Calculated properties

Formula & Space group & System & Functional & Workfunction [eV] \\
\hline
Mg5Sn2 & Ibam & (010) surface, 14.1 Å film & BLYP & 3.33 \\